Formula & Case & Method & Remark & EA [eV] \\
\hline
CaCl$_2$ & 2D form, 2L, parallel, top-layer Cl over bottom-layer Ca & r²SCAN+D3(BJ) & - & 2.32 \\
MoS$_2$ & 2D form, bilayer, 180° twist, S on top of S & GGA-PBE & - & 4.14 \\
Sb2Se2Te & sheet, two layers, turned 180°, Se over Te & PBE+D3(BJ) & doubtful & 4.16 \\
BN & 2D form, 2L, parallel orientation, N eclipsing N & r²SCAN+rVV10 & - & 1.17 \\
WSeTe & sheet & HSE & doubtful & 3.00 \\
InGaS2 & sheet, two layers, parallel, S over a hollow & PBE+D3(BJ) & doubtful & 4.29 \\
Bi$_2$S$_3$ & 2D form, parallel-stacked bilayer with S directly above non-interfacial S & DFT-LDA & - & 5.64 \\
Bi$_2$Te$_2$Se & 2D form, bilayer, 180° twist, Te on top of Te & PBE+D3 & - & 4.52 \\
MoTe$_2$ & 2D form, bilayer, one layer rotated by 180°, Te at the hollow site & rev-vdW-DF2 & - & 4.01 \\
Si$_3$H & 2D form, 2L, parallel, top-layer H over bottom-layer Si & DFT-LDA & - & 3.96 \\
MoSeTe & 2D form & rev-vdW-DF2 & doubtful & 4.46 \\
InGaSe2 & sheet, two layers, turned 180°, Se over In & HSE & doubtful & 4.37 \\
PtSe2 & sheet, two layers, parallel, Se over a deeper Se & PBE+D3(BJ) & - & 4.58 \\
BiSbS3 & sheet & r²SCAN+D3(BJ) & doubtful & 5.18 \\
GaSe & sheet, two layers, turned 180°, Se over Se & PBE+D3(BJ) & - & 3.90 \\
WS2 & sheet, two layers, turned 180°, S over W & DFT-LDA & - & 4.17 \\
InScSTe$_2$ & 2D form, 2L, parallel, top-layer S over bottom-layer Te & HSEsol & doubtful & 4.69 \\
SnS$_2$ & 2D form, 2L, parallel, top-layer S over bottom-layer Sn & r²SCAN+D3(BJ) & - & 5.31 \\
InS & 2D form, 2L, parallel orientation, S eclipsing S & PBE+D3(BJ) & - & 4.63 \\
PtSSe & sheet & DFT-LDA & doubtful & 4.76 \\
Bi$_2$Te$_3$ & 2D form, parallel-stacked bilayer with Te directly above non-interfacial Te & PBE+D3(BJ) & - & 4.40 \\
InSbSe$_2$Te & 2D form, 2L, parallel, top-layer Te over bottom-layer Se & HSE & doubtful & 5.80 \\
SnBiSbTe$_4$ & 2D form, double layer, interlayer rotation 180°, Te over a subsurface Te site & rev-vdW-DF2 & doubtful & 4.46 \\
GeSb2Te4 & sheet & GGA-PBE & doubtful & 4.17 \\
ordered AlTe$_{0.5}$Se$_{0.5}$ & 2D form, bilayer, 180° twist, Se on top of Te & PBEsol+D3(BJ) & doubtful & 3.79 \\
BiSbSe3 & sheet & DFT-LDA & - & 5.29 \\
ordered GaSe$_{0.5}$S$_{0.5}$ & 2D form, bilayer, one layer rotated by 180°, S at the hollow site & HSEsol & doubtful & 3.56 \\
Bi$_2$Se$_2$Te & 2D form, bilayer, 180° twist, Se on top of Te & PBE+D3(BJ) & - & 4.72 \\
GeSe & sheet, two layers, turned 180°, Ge over a hollow & rev-vdW-DF2 & doubtful & 4.71 \\
InSe & 2D form, bilayer, one layer rotated by 180°, Se at the hollow site & r²SCAN+D3(BJ) & - & 4.48 \\
BiSbSeTe$_2$ & 2D form & r²SCAN+rVV10 & doubtful & 4.27 \\
ZrSSe & 2D form, bilayer, 180° twist, S on top of Se & DFT-LDA & doubtful & 5.67 \\